Relaxed structures from a DFT study of Mn on Al's site at the Al core of the 30° Shockley partial in AlAs (F-43m)

They can include metastable forms and reference structures, such as a clean host or a free molecule. Learned potentials proposed many of the starting structures, and made any amorphous part.

The defect in the dipole's cell (Al287As288Mn, net moment 4 μB), relaxed in r2SCAN:
576
Lattice="21.4726 -19.6914 0.9582 20.3661 19.6914 -0.876 0 0 16.0645" pbc="T T T"
As 12.512 9.414 -0.37
Al 14.846 10.229 -0.255
Al 28.77 10.25 -0.309
As 17.217 6.141 -0.2
As 24.187 6.134 -0.161
Al 19.539 6.953 -0.164
Al 26.494 6.96 -0.21
As 19.515 9.412 -0.185
As 26.466 9.412 -0.224
Al 21.835 10.229 -0.176
As 14.872 12.697 -0.239
Al 17.207 13.51 -0.163
Al 24.157 13.511 -0.174
As 21.943 2.856 -0.076
Al 17.278 3.683 -0.13
Al 24.249 3.677 -0.092
As 21.84 12.688 -0.148
As 17.27 15.971 -0.085
As 24.19 15.969 -0.102
Al 19.607 16.806 -0.054
Al 15.191 0.405 0.043
Al 22.07 0.401 0.046
As 12.932 -0.437 0.096
Al 19.895 -2.87 0.172
Al 12.978 -2.894 0.273
Al 26.885 -2.879 0.25
As 29.332 -6.967 0.396
As 31.671 -3.621 0.399
Al 10.738 -6.253 0.468
Al 31.659 -6.106 0.488
As 10.737 -3.844 0.476
As 8.403 -7.003 0.598
Al 6.132 -2.874 0.721
Al 34.022 -2.822 0.79
As 6.21 -0.409 0.878
Al 3.957 0.43 0.948
As 41.258 -0.421 1.046
As 34.138 -0.349 1.084
Al 38.963 0.417 1.094
As 4.24 2.882 1.203
Al 6.604 3.672 1.278
As 6.655 6.139 1.377
Al 34.538 3.755 1.452
As 34.584 6.201 1.501
As 32.223 3.039 1.638
Al 9.002 6.923 1.554
Al 11.344 10.256 1.615
As 11.43 2.81 1.667
As 13.704 6.132 1.713
Al 29.94 7.037 1.684
As 29.934 9.474 1.69
Al 13.749 3.667 1.787
As 27.657 6.15 1.793
Al 16.033 6.95 1.793
Al 23.023 6.95 1.847
As 16.02 9.413 1.764
As 22.992 9.406 1.829
Al 18.348 10.228 1.819
Al 25.306 10.225 1.793
As 18.365 12.69 1.846
As 25.299 12.678 1.82
As 18.458 2.862 1.901
As 25.415 2.86 1.923
Al 20.773 3.676 1.92
Al 27.715 3.691 1.857
As 20.707 6.134 1.853
Al 20.69 13.511 1.868
As 20.742 15.972 1.945
Al 23.067 16.808 1.928
As 9.535 -0.597 2.001
As 30.049 -0.437 1.986
As 16.304 -0.412 2.096
As 23.235 -0.425 2.072
Al 11.713 0.378 2.062
Al 18.605 0.408 2.06
Al 25.528 0.405 2.064
As 18.757 -16.814 2.187
Al 21.077 -15.986 2.158
As 21.143 -13.526 2.242
As 21.073 -3.694 2.189
Al 16.426 -2.868 2.209
Al 23.386 -2.88 2.2
Al 16.527 -12.683 2.298
Al 23.469 -12.709 2.254
As 16.53 -10.231 2.327
As 23.489 -10.248 2.285
Al 18.844 -9.418 2.284
Al 25.817 -9.439 2.331
As 18.819 -6.963 2.268
As 25.806 -6.977 2.306
Al 14.175 -6.149 2.345
Al 21.134 -6.15 2.256
As 14.127 -3.694 2.294
As 28.086 -3.699 2.292
Al 30.405 -2.844 2.334
Al 32.176 0.685 2.296
Al 28.132 -6.16 2.378
As 30.495 -10.286 2.474
Al 11.891 -9.432 2.462
As 11.877 -6.99 2.49
As 32.835 -6.953 2.523
Al 9.553 -2.959 2.452
Al 7.241 -6.196 2.622
Al 35.176 -6.155 2.711
As 7.251 -3.755 2.688
As 35.228 -3.684 2.78
Al 37.587 -2.883 2.882
Al 7.515 0.398 2.857
As 2.845 -0.419 2.959
Al 0.557 0.42 3.006
As 37.784 -0.423 3.067
Al 35.486 0.401 3.115
As 7.8 2.834 3.289
As 35.66 2.866 3.418
Al 33.432 7.006 3.531
Al 10.174 3.58 3.604
As 10.178 6.071 3.595
As 12.511 9.412 3.646
Al 31.137 3.835 3.691
As 31.103 6.264 3.675
Al 12.506 6.932 3.697
Al 28.775 10.257 3.715
As 14.944 2.853 3.834
As 17.21 6.133 3.816
Al 26.498 6.964 3.803
As 19.513 9.41 3.831
As 26.469 9.418 3.793
Al 14.844 10.231 3.758
Al 21.834 10.229 3.84
As 14.866 12.7 3.771
Al 24.161 13.512 3.842
As 21.949 2.859 3.94
As 28.888 2.864 3.856
Al 17.27 3.674 3.889
Al 24.254 3.681 3.922
As 24.19 6.138 3.857
Al 19.535 6.95 3.852
As 21.843 12.689 3.868
Al 17.201 13.51 3.853
As 17.257 15.973 3.932
As 24.207 15.974 3.917
Al 28.99 0.391 4.034
Al 19.592 16.805 3.962
As 19.794 -0.418 4.069
As 26.693 -0.424 4.091
Al 15.095 0.401 4.082
Al 22.089 0.404 4.069
As 22.223 -16.81 4.158
Al 17.603 -15.986 4.207
Al 24.557 -15.985 4.173
As 17.605 -3.694 4.212
As 24.572 -3.699 4.228
Al 19.909 -2.873 4.188
As 12.776 -0.428 4.176
As 17.669 -13.525 4.289
As 24.628 -13.523 4.264
Al 19.987 -12.703 4.256
Al 26.964 -12.714 4.332
As 20.001 -10.242 4.288
Al 15.375 -9.42 4.346
Al 22.322 -9.427 4.289
As 15.352 -6.969 4.335
As 22.305 -6.968 4.271
Al 24.628 -6.158 4.3
Al 17.66 -6.148 4.278
Al 12.955 -2.879 4.3
Al 26.891 -2.875 4.268
As 13.069 -10.247 4.435
As 26.994 -10.246 4.352
As 29.342 -6.954 4.408
As 31.7 -3.594 4.399
Al 29.33 -9.434 4.457
Al 10.699 -6.156 4.499
Al 31.669 -6.089 4.497
As 10.657 -3.689 4.517
As 8.396 -6.99 4.619
Al 6.164 -2.897 4.733
Al 34.08 -2.86 4.798
As 6.361 -0.431 4.876
Al 32.284 0.674 4.896
Al 4.054 0.417 4.961
As 41.213 -0.421 5.065
Al 38.925 0.419 5.11
As 34.429 -0.442 5.174
As 4.254 2.876 5.216
Al 6.607 3.68 5.283
As 6.657 6.145 5.388
Al 34.574 3.771 5.453
As 34.598 6.211 5.518
Al 9.002 6.929 5.566
Al 11.343 10.258 5.629
As 11.391 2.782 5.7
As 32.29 3.002 5.668
As 13.692 6.115 5.732
Al 29.949 7.02 5.701
As 29.938 9.459 5.708
Al 13.733 3.645 5.809
Al 27.717 3.692 5.847
As 27.661 6.149 5.805
Al 16.025 6.942 5.808
As 16.014 9.407 5.777
As 22.99 9.406 5.846
Al 18.344 10.225 5.834
Al 25.304 10.221 5.809
As 25.293 12.673 5.84
As 18.464 2.863 5.914
As 25.421 2.859 5.937
Al 20.777 3.679 5.934
As 20.708 6.135 5.868
Al 23.022 6.951 5.862
As 18.361 12.687 5.86
Al 20.686 13.51 5.881
Al 23.058 16.81 5.937
As 30.304 -0.357 6.037
As 20.736 15.971 5.956
As 16.34 -0.422 6.061
As 23.254 -0.422 6.097
Al 18.629 0.409 6.054
Al 25.553 0.405 6.084
As 18.747 -16.812 6.199
Al 21.069 -15.981 6.172
As 21.081 -3.69 6.21
Al 16.441 -2.877 6.212
Al 23.396 -2.877 6.219
Al 11.65 0.373 6.239
As 21.14 -13.521 6.257
Al 16.54 -12.677 6.312
Al 23.466 -12.699 6.27
As 16.536 -10.226 6.346
As 23.492 -10.238 6.3
Al 18.849 -9.415 6.302
Al 25.822 -9.427 6.349
As 18.824 -6.96 6.288
As 25.82 -6.962 6.321
Al 14.188 -6.169 6.348
Al 21.14 -6.147 6.274
As 14.147 -3.717 6.281
As 28.124 -3.671 6.301
Al 30.449 -2.803 6.337
Al 11.898 -9.458 6.45
As 11.89 -7.02 6.449
Al 28.15 -6.14 6.391
As 30.494 -10.281 6.488
As 32.834 -6.95 6.536
Al 7.237 -6.212 6.649
Al 9.541 -3.015 6.627
Al 35.18 -6.174 6.738
As 7.231 -3.77 6.731
As 35.236 -3.709 6.815
Al 37.589 -2.887 6.911
As 2.838 -0.414 6.932
Al 0.551 0.423 6.994
Al 7.354 0.43 6.98
As 37.809 -0.427 7.128
As 9.534 -0.609 7.248
Al 35.543 0.452 7.169
As 7.775 2.854 7.311
As 35.684 2.9 7.438
Al 33.438 7.011 7.545
Al 10.165 3.598 7.634
As 10.171 6.081 7.611
Al 31.125 3.777 7.673
As 31.122 6.217 7.687
Al 12.504 6.935 7.713
As 12.509 9.414 7.66
Al 28.771 10.236 7.731
As 14.965 2.856 7.845
As 17.214 6.142 7.831
Al 26.495 6.955 7.818
As 19.511 9.412 7.847
As 26.465 9.407 7.808
Al 14.846 10.223 7.776
As 14.872 12.689 7.794
As 28.868 2.889 7.873
Al 17.282 3.686 7.9
Al 24.255 3.68 7.935
As 24.187 6.135 7.872
Al 19.537 6.954 7.867
Al 21.831 10.227 7.856
As 21.832 12.686 7.885
Al 17.206 13.506 7.872
Al 24.149 13.504 7.859
As 24.169 15.961 7.932
Al 29.062 0.445 8.003
As 21.949 2.858 7.955
As 17.267 15.969 7.953
Al 19.602 16.805 7.982
As 12.989 -0.465 8.133
As 19.781 -0.414 8.089
As 26.769 -0.415 8.095
Al 15.234 0.411 8.067
Al 22.085 0.403 8.085
As 22.22 -16.808 8.17
Al 17.629 -15.973 8.231
Al 24.557 -15.983 8.184
As 17.6 -3.69 8.232
As 24.592 -3.688 8.244
Al 19.907 -2.87 8.204
As 17.677 -13.515 8.308
As 24.627 -13.522 8.275
Al 19.994 -12.695 8.275
Al 26.965 -12.719 8.348
As 20.008 -10.236 8.306
Al 22.329 -9.42 8.307
As 22.315 -6.961 8.288
Al 17.656 -6.146 8.295
Al 24.639 -6.148 8.316
Al 13.016 -2.926 8.305
Al 26.918 -2.871 8.28
As 26.994 -10.249 8.369
Al 15.37 -9.42 8.364
As 15.346 -6.968 8.356
As 29.339 -6.955 8.425
As 31.686 -3.608 8.419
As 13.057 -10.236 8.455
Al 29.328 -9.436 8.474
Al 10.747 -6.308 8.496
Al 31.668 -6.103 8.516
As 10.778 -3.898 8.501
As 8.403 -7.016 8.633
Al 6.106 -2.898 8.752
Al 34.053 -2.893 8.815
As 6.146 -0.428 8.909
Al 3.906 0.442 8.993
As 34.335 -0.427 9.136
As 41.26 -0.423 9.088
Al 38.977 0.423 9.137
As 4.233 2.887 9.238
Al 6.6 3.676 9.316
As 6.652 6.141 9.411
Al 34.605 3.774 9.484
As 34.594 6.211 9.537
Al 8.999 6.928 9.588
Al 11.342 10.256 9.647
Al 32.279 0.662 9.654
As 11.441 2.815 9.694
As 32.28 3.042 9.706
As 13.705 6.136 9.744
Al 29.957 7.003 9.712
As 29.942 9.446 9.721
As 9.596 -0.618 9.796
Al 13.763 3.674 9.819
As 27.662 6.151 9.822
Al 16.036 6.952 9.826
As 16.019 9.415 9.799
Al 25.306 10.225 9.823
As 18.461 2.864 9.93
Al 20.775 3.681 9.948
Al 27.708 3.698 9.884
As 20.707 6.137 9.883
Al 23.022 6.953 9.877
As 22.992 9.409 9.86
Al 18.347 10.228 9.853
As 18.361 12.689 9.882
As 25.3 12.679 9.85
Al 20.686 13.509 9.903
As 25.418 2.858 9.95
As 20.735 15.969 9.982
Al 23.057 16.805 9.966
As 16.326 -0.416 10.119
As 23.276 -0.419 10.099
As 30.193 -0.408 10.107
Al 11.793 0.396 10.065
Al 18.62 0.411 10.088
Al 25.583 0.405 10.088
As 18.758 -16.808 10.225
Al 21.078 -15.979 10.194
As 21.085 -3.688 10.222
Al 16.443 -2.873 10.238
Al 23.401 -2.874 10.232
As 21.145 -13.519 10.275
Al 16.541 -12.678 10.332
Al 23.47 -12.702 10.289
As 23.493 -10.24 10.318
Al 18.849 -9.414 10.317
As 18.825 -6.959 10.303
As 25.818 -6.963 10.339
Al 21.141 -6.145 10.288
As 14.15 -3.713 10.327
As 28.12 -3.678 10.328
As 16.534 -10.227 10.362
Al 25.822 -9.428 10.366
Al 14.186 -6.168 10.375
Al 28.147 -6.147 10.413
Al 9.573 -3.019 10.433
Al 30.46 -2.868 10.393
As 30.492 -10.283 10.505
Al 11.899 -9.457 10.492
As 11.89 -7.019 10.518
As 32.832 -6.952 10.558
Al 7.244 -6.198 10.653
As 7.256 -3.751 10.71
Al 35.178 -6.174 10.751
As 35.231 -3.709 10.827
Al 7.5 0.4 10.804
Al 37.583 -2.887 10.922
As 2.819 -0.422 11
As 37.79 -0.423 11.109
Al 0.54 0.423 11.05
Al 35.521 0.454 11.198
As 7.823 2.818 11.308
As 35.673 2.905 11.479
Al 10.196 3.589 11.642
As 10.181 6.075 11.622
Al 33.438 7.001 11.575
As 31.118 6.218 11.706
Al 12.51 6.936 11.73
As 12.511 9.414 11.678
Al 28.777 10.255 11.738
Al 31.11 3.781 11.773
As 17.214 6.137 11.849
Al 26.496 6.966 11.834
As 26.47 9.42 11.822
Al 14.844 10.232 11.796
As 14.864 12.7 11.816
As 14.953 2.859 11.864
As 28.855 2.883 11.899
Al 17.277 3.678 11.92
Al 24.25 3.683 11.949
As 24.189 6.139 11.885
Al 19.537 6.952 11.885
As 19.515 9.412 11.864
Al 21.836 10.23 11.872
As 21.846 12.69 11.9
Al 17.2 13.51 11.889
Al 24.165 13.514 11.875
As 24.215 15.975 11.943
As 21.947 2.859 11.967
As 17.253 15.973 11.971
Al 19.589 16.803 12.001
As 19.794 -0.417 12.098
As 26.747 -0.418 12.12
Al 15.114 0.408 12.092
Al 22.091 0.404 12.086
Al 29.041 0.444 12.131
As 22.219 -16.808 12.194
Al 24.555 -15.983 12.212
As 17.606 -3.692 12.249
Al 19.91 -2.872 12.219
As 12.806 -0.433 12.163
Al 17.621 -15.973 12.253
As 17.675 -13.513 12.328
As 24.625 -13.523 12.298
Al 19.992 -12.696 12.292
As 20.004 -10.236 12.323
Al 22.325 -9.422 12.323
As 22.308 -6.962 12.304
Al 24.632 -6.153 12.333
Al 17.66 -6.147 12.312
As 24.582 -3.692 12.26
Al 12.964 -2.888 12.316
Al 26.905 -2.875 12.306
Al 26.962 -12.717 12.369
As 26.993 -10.249 12.386
Al 15.374 -9.422 12.383
As 15.352 -6.971 12.375
As 29.337 -6.96 12.445
As 13.067 -10.252 12.476
Al 29.328 -9.438 12.492
Al 10.704 -6.163 12.509
Al 31.665 -6.099 12.54
As 10.667 -3.697 12.509
As 31.695 -3.609 12.466
As 8.399 -6.99 12.645
Al 6.172 -2.886 12.764
Al 34.076 -2.853 12.835
As 6.383 -0.423 12.861
Al 4.068 0.413 12.969
As 34.321 -0.422 13.108
As 41.204 -0.423 13.112
Al 38.913 0.417 13.162
As 4.262 2.871 13.244
Al 6.622 3.66 13.317
As 6.663 6.131 13.415
Al 34.551 3.789 13.524
As 34.6 6.227 13.566
Al 9.005 6.923 13.601
As 11.416 2.806 13.722
As 32.272 3.016 13.735
Al 29.949 7.021 13.726
As 29.937 9.462 13.73
Al 11.343 10.255 13.664
Al 13.746 3.66 13.842
As 13.701 6.127 13.763
As 27.656 6.158 13.836
Al 16.032 6.949 13.842
As 16.019 9.412 13.812
Al 25.307 10.225 13.841
As 18.463 2.863 13.946
Al 27.692 3.704 13.907
As 20.709 6.135 13.9
Al 23.024 6.951 13.894
As 22.993 9.407 13.877
Al 18.348 10.228 13.868
As 18.366 12.69 13.893
As 25.3 12.677 13.871
Al 20.691 13.511 13.915
As 25.402 2.859 13.964
Al 20.776 3.678 13.965
As 20.747 15.972 13.988
Al 23.072 16.811 13.969
As 16.32 -0.416 14.097
As 23.236 -0.425 14.112
As 30.171 -0.42 14.149
Al 18.616 0.409 14.083
Al 25.53 0.402 14.094
As 18.748 -16.815 14.243
Al 21.069 -15.984 14.212
As 21.075 -3.691 14.242
Al 16.428 -2.871 14.243
Al 23.389 -2.878 14.248
Al 11.647 0.382 14.183
As 21.138 -13.524 14.292
Al 23.463 -12.704 14.306
As 23.486 -10.245 14.334
Al 18.848 -9.412 14.337
As 18.821 -6.957 14.323
Al 21.136 -6.147 14.307
As 14.131 -3.703 14.32
As 28.092 -3.705 14.345
Mn 32.409 0.607 14.297
Al 16.541 -12.669 14.353
As 16.535 -10.22 14.385
Al 25.815 -9.438 14.383
As 25.805 -6.977 14.356
Al 14.179 -6.156 14.381
Al 28.133 -6.164 14.43
Al 30.408 -2.843 14.407
As 30.494 -10.287 14.521
Al 11.892 -9.44 14.485
As 11.879 -6.998 14.485
As 32.832 -6.956 14.576
Al 9.553 -2.965 14.608
Al 7.242 -6.195 14.678
Al 35.171 -6.158 14.777
As 7.247 -3.755 14.755
As 35.215 -3.69 14.864
Al 37.572 -2.887 14.946
As 9.592 -0.587 14.98
As 2.863 -0.414 14.956
Al 0.569 0.419 15.025
Al 7.429 0.413 14.976
As 37.755 -0.426 15.161
Al 35.466 0.429 15.18
As 7.789 2.847 15.343
As 35.667 2.884 15.483
As 10.176 6.076 15.642
Al 33.421 7.025 15.588
Al 10.173 3.587 15.665
Al 31.097 3.822 15.713
As 31.097 6.257 15.728
Al 12.506 6.935 15.746
As 14.962 2.857 15.88
As 28.847 2.88 15.901
Al 28.925 0.415 16.047
As 19.764 -0.415 16.12
As 26.652 -0.429 16.126
As 22.228 -16.812 16.202
Al 24.565 -15.99 16.216
Al 17.609 -15.98 16.268
As 17.672 -13.521 16.344
As 24.629 -13.528 16.306
Al 19.988 -12.701 16.31
As 20.002 -10.242 16.339
Al 22.322 -9.428 16.34
As 22.303 -6.97 16.32
Al 24.625 -6.16 16.349
Al 17.648 -6.141 16.328
As 17.587 -3.685 16.265
As 24.567 -3.703 16.276
Al 26.969 -12.729 16.377
As 26.993 -10.259 16.399
Al 15.364 -9.41 16.399
As 15.336 -6.957 16.391
As 13.049 -10.218 16.492
Al 29.327 -9.444 16.507
